DFT results

Formula & Space group & System & Functional & Remark & Result \\
\hline
Hf3TiNi4Ge4 & I-42m & - & Meep, on r2SCAN with the gap of HSE06 & - & WGP extinction ratio at 365 nm 63.0 dB; wire-grid polarizer transmittance at 365 nm 57 % \\
B1 H1 Pd3 & R3c, No. 161 & - & a calculation of the electrons' pair interaction (RPA screening on LDA's bands, with Morel-Anderson retardation) & - & renormalized Coulomb parameter μ* at a phonon frequency of 25 meV 0.07 \\
Bi1 Cs1 O2 & C2/c, No. 15 & - & r2SCAN+rVV10 & - & net magnetic moment μ 0.00 μB/atom \\
potassium lutetium double molybdate & Pbcn, No. 60 & - & r2SCAN & - & G-modulus 18 GPa; Young's modulus 47 GPa \\
Ca3 O8 Sc4 & R-3m, No. 166 & (0001) face & r2SCAN & - & work function φ 3.33 eV \\
Bi1 S3 Sc1 & Pnma, No. 62 & - & r2SCANh & - & ε$_{s}$ 41.2 \\
H9 Li2 Ni6 Rh1 & P-31m, No. 162 & - & r2SCAN & - & bulk elastic modulus 159 GPa \\
copper chromium thiophosphate & P2$_{1}$/c, No. 14 & - & r2SCAN+rVV10 & the magnetic order is undecided & net magnetic moment μ 0.00 μB/atom \\